compound; symmetry; theory; result
tetragonal Ba2Cr2F11K; #139; r²SCAN+U shifted to the HSE06 gap; "zero-frequency electronic refractive index 1.48; electronic dielectric constant 2.20; 589 nm refractive index 1.49; static electronic birefringence 0.006; birefringence (λ = 589 nm) 0.006; Abbe number 78"
Tl2HgSnBr4; C2/m; r²SCAN+rVV10 shifted to the HSE06 gap; "zero-frequency electronic refractive index 2.49; electronic dielectric constant 6.19; 589 nm refractive index 2.75; static electronic birefringence 0.142; birefringence (λ = 589 nm) 0.228; optical absorption edge at 1 μm⁻¹ (direct transitions only) 2.26 eV"
monoclinic As2BaO6Rb2; #12; r²SCAN shifted to the HSE06 gap; "zero-frequency electronic refractive index 1.71; electronic dielectric constant 2.94; 589 nm refractive index 1.74; static electronic birefringence 0.039; birefringence (λ = 589 nm) 0.054; Abbe number 36"
monoclinic C8H8N2Se; #14; r²SCAN+rVV10 shifted to the HSE06 gap; "zero-frequency electronic refractive index 1.92; electronic dielectric constant 3.67; 589 nm refractive index 2.00; static electronic birefringence 0.506; birefringence (λ = 589 nm) 0.617; Abbe number 14"